Calculated properties

Q: What does optB88-vdW//rev-vdW-DF2 give for the SiCH₃ adsorbate on the Ni/Si-terminated NiSi(111) facet (remark: the same calculation in rev-vdW-DF2 missed its lab check)?
A: The ΔEf (vs. CH₄(g), SiH₄(g), H₂(g)) is -0.74 eV.

Q: What does HSE06 (relaxed in HSE06) give for interstitial Cl in a non-crystalline In-Ga-Zn mixed oxide (In:Ga:Zn = 3:1:1 by moles of metal) (form at this site for q = -1: chloride ion, bonds: Cl–In 2.66 Å and Cl–In 2.77 Å, EC − EF = 0 eV, reference: ½Cl₂) (remark: a learned potential made the glass; not checked against measurements; one site in one model; includes a lasting rearrangement of the glass)?
A: The formation energy of the defect in the -1 charge state is -0.93 eV.

Task: estimate the HSE06 (relaxed in HSE06) result for interstitial O in amorphous InGaZnO4 (at a site where it rests at charge 0 as a peroxide ion, with O bonded to In at 2.16 Å, In at 2.40 Å, and O bonded to Ga at 1.86 Å, In at 2.24 Å, Fermi level at the conduction band minimum, against ½O2) (remark: a learned potential made the glass; not checked against measurements, and a related check on crystals missed; one site in one model).
Answer: formation energy of the defect in the 0 charge state 1.04 eV, formation energy of the defect in the -1 charge state 0.00 eV and formation energy of the defect in the -2 charge state -1.58 eV

Q: What does HISS give for chlorine substituting for oxygen in amorphous indium zinc oxide with In:Zn = 2:1 (O site, pre-defect bonds 2.07/2.10 Å to Zn and 2.17/2.32 Å to In, EF = EC, vs. ½Cl₂ and ½O₂) (remark: a learned potential made the glass; not checked against measurements; one site in one model)?
A: The formation energy of the defect in the +1 charge state is 0.64 eV.

Task: estimate the DD-PBE0 result for absorbed moisture (a single H2O, molecular or as two -OH groups) in amorphous indium-gallium-zinc oxide with a metal atom ratio of 10:1:1 (at a site beside a void where it rests at charge 0 as two hydroxyls, with O bonded to In at 2.24 Å, In at 2.24 Å, In at 2.25 Å, and O bonded to Zn at 1.95 Å, In at 2.15 Å, Fermi level at the conduction band minimum, against water vapour) (remark: a learned potential made the glass; not checked against measurements, and a related check on crystals missed; without dispersion; one site in one model).
Answer: formation energy of the defect in the 0 charge state -1.46 eV

Task: estimate the optB88-vdW//rev-vdW-DF2 result for TiCl(ads) on TiSi(210) (Si-term., b < c < a) (remark: the same calculation in rev-vdW-DF2 missed its lab check).
Answer: formation energy relative to Ti(s), HCl(g) and H₂(g) -1.47 eV

Task: estimate the r2SCAN+rVV10//rev-vdW-DF2 result for the TiF adsorbate on the Si/Ti-terminated Ti₅Si₃(0001) facet (remark: the same calculation in rev-vdW-DF2 missed its lab check; run without spin, with rev-vdW-DF2's change with spin added).
Answer: formation energy relative to Ti(s), HF(g) and H₂(g) -2.45 eV

Task: estimate the HSE06 (relaxed in HSE06) result for fluorine interstitial defect in a-In-Ga-O, In/Ga = 1/1 (site where it relaxes to a fluoride ion in charge state -1, F coordinated to two In atoms at 2.16 and 2.28 Å, EF at the CBM, relative to ½F₂) (remark: a learned potential made the glass; not checked against measurements; one site in one model).
Answer: formation energy of the defect in the -1 charge state -3.27 eV

Q: What does rev-vdW-DF2 give for OH on O-precovered Mo(110) (10.7 O/nm²) (supercell area of 1.12 nm²) (remark: this method missed its lab check on clean surfaces; the layer has a lower arrangement that the search missed)?
A: The formation energy (reference species: H₂O(g), H₂(g)) is -1.31 eV and the coverage-induced change in adsorption energy from the clean surface (positive if weaker) is 0.10 eV.

Task: estimate the RPBE//rev-vdW-DF2 result for CH₃CH(CH₃)NCCH₃* on Al-terminated θ-CuAl₂(001) (remark: the same calculation in rev-vdW-DF2 missed its lab check).
Answer: ΔEf (vs. CH₄(g), NH₃(g), H₂(g)) 5.03 eV

Q: What does HISS give for a substitutional nitrogen impurity (N_O) in amorphous In-Ga-Zn-O of composition In:Ga:Zn = 1:3:2 (average over sites, Fermi energy at the conduction band bottom, with respect to ½N₂ and ½O₂) (remark: a learned potential made the glass; not checked against measurements, and a related check on crystals missed; a single hole may be bound too weakly)?
A: The formation energy of the defect in the 0 charge state is 4.85 eV.

Task: estimate the HSE06 result for interstitial Cl in a non-crystalline In-Ga-Zn mixed oxide (In:Ga:Zn = 1:2:1 by moles of metal) (form at this site for q = -1: chloride ion, bonds: Cl–Zn 2.27 Å and Cl–Zn 2.67 Å, EC − EF = 0 eV, reference: ½Cl₂) (remark: a learned potential made the glass; not checked against measurements; one site in one model).
Answer: formation energy of the defect in the -1 charge state -0.55 eV

Q: What does RPBE//rev-vdW-DF2 give for NbCp(CO)3 adsorbed on Si-terminated NbSi2(10-12) (remark: the same calculation in rev-vdW-DF2 missed its lab check; the surface itself rearranges)?
A: The formation energy (reference phases: Nb(s), CH₄(g), H₂O(g), H₂(g)) is 11.30 eV.

Task: estimate the HSE06 result for the molecular O₂ interstitial defect in a-In₂O₃ (void-adjacent site where it sits as triplet O₂ in charge state 0, neither O bonded to a metal, EF at the CBM, relative to O₂ gas) (remark: a learned potential made the glass; not checked against measurements, and a related check on crystals missed; without dispersion; one site in one model).
Answer: formation energy of the defect in the 0 charge state 1.35 eV, formation energy of the defect in the -1 charge state 0.61 eV and formation energy of the defect in the -2 charge state 0.32 eV

Task: estimate the HSE06 result for a substitutional nitrogen impurity (N_O) in amorphous In-Ga-Zn-O of composition In:Ga:Zn = 5:1:6 (O site, originally CN = 3 with r(O–In) = 2.14, 2.20, 2.21 Å, EC − EF = 0, w.r.t. ½N₂ and ½O₂) (remark: a learned potential made the glass; not checked against measurements, and a related check on crystals missed; one site in one model).
Answer: formation energy of the defect in the +1 charge state 4.80 eV and formation energy of the defect in the -1 charge state 4.38 eV

Q: What does optB88-vdW//rev-vdW-DF2 give for CHCHCHC adsorbed on Si-terminated C54-TiSi2(111) (remark: the same calculation in rev-vdW-DF2 missed its lab check; the surface itself rearranges)?
A: The formation energy (reference species: CH₄(g), H₂(g)) is 4.59 eV.